First-principles data

* TlMg6AlSn8(BO3)16 in R-3: r²SCAN theoretical density 4.77 g cm⁻³, E_coh 5.89 eV per atom
* Al2BaAs2 in P6_3/mmc: LDA theoretical density 4.50 g cm⁻³, formation energy with respect to competing phases 69 meV per atom, DOS at EF 0.07 per eV per atom
* Sn2Ga4PtCs in P4/mmm: r2SCAN+rVV10 theoretical density 7.51 g cm⁻³, E_coh 3.51 eV per atom, DOS at EF 0.468 per eV per atom
* Pd2OsTe6 in P-31m: r2SCAN+rVV10 theoretical density 8.84 g cm⁻³, formation energy with respect to competing phases 75 meV per atom, E_coh 3.82 eV per atom, DOS at EF 0.58 per eV per atom
* ScAgS2 in P3m1: r²SCAN theoretical density 4.31 g cm⁻³, formation energy with respect to competing phases -4 meV per atom, E_coh 4.61 eV per atom
* Mo3W3Ga4Cs6Te14 in Cm: r2SCAN+rVV10 theoretical density 5.89 g cm⁻³, E_coh 3.82 eV per atom, DOS at EF 0.092 per eV per atom
* HfPdS2 in P3m1: r2SCAN+rVV10 theoretical density 7.63 g cm⁻³, formation energy with respect to competing phases 161 meV per atom, E_coh 5.54 eV per atom
* TiZn16Si15N32 in P1: r2SCANh theoretical density 4.93 g cm⁻³, formation energy with respect to competing phases 7 meV per atom
* TiAl2La2SrO9 in P3c1: r²SCAN theoretical density 6.02 g cm⁻³, formation energy with respect to competing phases 7 meV per atom, E_coh 6.70 eV per atom
* Zr2WC3 in C2/m: r²SCAN theoretical density 9.32 g cm⁻³, E_coh 7.68 eV per atom, DOS at EF 0.29 per eV per atom
* Hf4AsN4Te in Cmmm: r²SCAN theoretical density 9.48 g cm⁻³, E_coh 6.45 eV per atom, DOS at EF 0.10 per eV per atom
* Ti2Cu3LiO6 in C2/m: vdW-DF-cx theoretical density 4.89 g cm⁻³, formation energy with respect to competing phases -9 meV per atom
* alpha-Mo3Eu2O12: r2SCAN+U theoretical density 5.52 g cm⁻³, formation energy with respect to competing phases -23 meV per atom
* Zr6O in P-31m: r²SCAN theoretical density 6.53 g cm⁻³, formation energy with respect to competing phases 15 meV per atom, E_coh 6.14 eV per atom, DOS at EF 0.57 per eV per atom
* ordered Cd0.5Zn0.5Te in I-42d: r²SCAN theoretical density 5.67 g cm⁻³, formation energy with respect to competing phases 5 meV per atom, E_coh 2.33 eV per atom
* SiAsSe in Pnna: r2SCAN+rVV10 theoretical density 4.10 g cm⁻³, formation energy with respect to competing phases -8 meV per atom, E_coh 3.84 eV per atom
* Gd15PbO24 in P-1: r²SCAN theoretical density 7.74 g cm⁻³, E_coh 6.83 eV per atom
* KCu3S2 in R-3m: r²SCAN theoretical density 4.23 g cm⁻³, formation energy with respect to competing phases 56 meV per atom, E_coh 3.61 eV per atom [expt.: KCu3S2 (CsAg3S2 type, C2/m): density = 4.46 g/cm³ (X-ray density, X-ray diffraction)]
* Mo2Ta7InN10 in P-6m2: r2SCAN+rVV10 theoretical density 12.89 g cm⁻³, formation energy with respect to competing phases 25 meV per atom, E_coh 7.20 eV per atom, DOS at EF 0.06 per eV per atom
* Ir2Ga3Y3O12 in Ia-3d: r²SCAN theoretical density 7.32 g cm⁻³, formation energy with respect to competing phases 74 meV per atom, E_coh 5.86 eV per atom
* Al4MnMgTe8 in P-4: r²SCAN theoretical density 4.40 g cm⁻³, formation energy with respect to competing phases 0 meV per atom, E_coh 3.32 eV per atom
* Zn2Ca2As2S in R-3m: r2SCAN+rVV10 theoretical density 4.39 g cm⁻³, formation energy with respect to competing phases 5 meV per atom, E_coh 3.71 eV per atom
* La21As16Te8 in P-3m1: r2SCAN+rVV10 theoretical density 5.80 g cm⁻³, formation energy with respect to competing phases 72 meV per atom, E_coh 5.27 eV per atom, DOS at EF 0.19 per eV per atom
* Mg2As2O7 in C2: r²SCAN theoretical density 3.97 g cm⁻³, formation energy with respect to competing phases -5 meV per atom, E_coh 4.69 eV per atom [expt.: Mg2As2O7 (thortveitite type, C2/m): density = 3.982 g/cm³ (directly measured density)]